DFT results

crystal; symmetry; theory; remark; net spin moment [μ_B/atom]
Mg2ZnP2; P-3m1; r2SCAN; -; 0.00
Gd2N2H; Cm; r2SCAN; -; 0.00
HfTa3Te; P4/nmm; r2SCAN+rVV10; -; 0.00
ordered K0.5Li0.5N3; C2/m; r2SCAN; -; 0.00
Cs3RhPb4; P4/mmm; r2SCAN; -; 0.00
Sr2Pt2Sn; C2/c; r2SCAN; -; 0.00
LiAl(SO4)2 (lithium aluminum sulfate); C2; r2SCAN; -; 0.00
PtAlSi; Pnma; r2SCAN; -; 0.00
Ba2CoMnO6; C2/m; r2SCAN+U; -; 0.00
CsPbInSe3; Cmcm; PBE; -; 0.00
TlFeSe2; Fdd2; r2SCAN+rVV10; -; 0.00
Rb2TiTeS2; Cmcm; HSEsol; -; 0.00
CaFe4O6; Cmcm; r2SCAN+U; the magnetic order is undecided; 0.00
CsRbPbI6; F-43m; r2SCAN+rVV10; -; 0.00
defect chalcopyrite magnesium gallium selenide; -; HSE06; -; 0.00
Rh3Te; P4/nmm; PBE; -; 0.09